DFT results

Within r²SCAN+rVV10, TiSeCl (10-2) (space group P21/m, No. 11) is found to have a work function of 5.20 eV.
Within DFT-r2SCAN, intermetallic Co3Ni8 (31-2) (space group C2/m, No. 12) is found to have a work function of 4.95 eV.